Computed values

At the PBEsol level, PtCoFe2 (Cmcm) shows a longest distance from Pt to its first shell of neighbours of 2.932 Å.

According to PBEsol, Fe2Co3Pt (Cmmm) (-2% uniaxial strain along [001]) has a longest distance from Pt to its first shell of neighbours of 2.878 Å and a mean transverse strain of 0.777 %.

According to PBE, NiPt2TiSi4 (Pm) (under uniaxial strain of +0.75% in the [010] direction) has a longest distance from Pt to its first shell of neighbours of 2.976 Å and a mean transverse strain of -0.259 %.

At the PBE level, NiPtSi2 (Pmc2_1) (-1.6% equibiaxial strain in (100)) shows a longest distance from Pt to its first shell of neighbours of 2.805 Å and a strain normal to the (100) plane of 1.824 %.

According to r²SCAN, IrPt3Si4 (Cm) (under uniaxial strain of -1% in the [001] direction) has a longest distance from Pt to its first shell of neighbours of 2.941 Å and a mean transverse strain of 0.323 %.

At the PBE level, Pt2TaSi (Pmc21) shows a longest distance from Pt to its first shell of neighbours of 2.998 Å.

According to PBE, Pd5PtSi3 (Amm2) (under uniaxial strain of +0.75% in the [001] direction) has a longest distance from Pt to its first shell of neighbours of 2.480 Å and a mean transverse strain of -0.313 %.

At the PBEsol level, NiPtFeMn (Pmmm) (remark: not the ground state) shows a longest distance from Pt to its first shell of neighbours of 2.581 Å.

According to PBEsol, Al6Ir2Pt (Pmmm) (-1% equibiaxial strain in (001)) has a longest distance from Pt to its first shell of neighbours of 2.777 Å and a strain normal to the (001) plane of 0.476 %.

At the PBE level, ordered Zr0.5Ti0.5PtSi2 (Pm) (+1.5% equibiaxial strain in (010)) shows a longest distance from Pt to its first shell of neighbours of 2.833 Å and a strain normal to the (010) plane of -1.628 %.

At the PBEsol level, Pd3PtGe4 (Pm) (-2% equibiaxial strain in (001)) shows a longest distance from Pt to its first shell of neighbours of 2.989 Å and a strain normal to the (001) plane of 2.507 %.

At the PBE level, Ni3Pt4Fe3Mn2 (Amm2) (under uniaxial strain of +3% in the [001] direction) shows a longest distance from Pt to its first shell of neighbours of 2.775 Å and a mean transverse strain of -0.966 %.

At the PBEsol level, ordered PtGe0.5Si0.5 (Pmn2_1) (-1% equibiaxial strain in (010)) shows a longest distance from Pt to its first shell of neighbours of 3.109 Å and a strain normal to the (010) plane of 1.239 %.

At the PBE level, NiPt2IrSi4 (Pm) (pressurized to 16 GPa) shows a longest distance from Pt to its first shell of neighbours of 2.855 Å and a change in volume of -7.023 %.

According to r²SCAN, Pt3Ta (Pmmn) (-1% equibiaxial strain in (001)) has a longest distance from Pt to its first shell of neighbours of 2.864 Å and a strain normal to the (001) plane of 0.948 %.

According to PBE+D3(BJ), PtHfS4 (P2/m) (+1.6% equibiaxial strain in (100)) has a longest distance from Pt to its first shell of neighbours of 2.441 Å and a strain normal to the (100) plane of -1.410 %.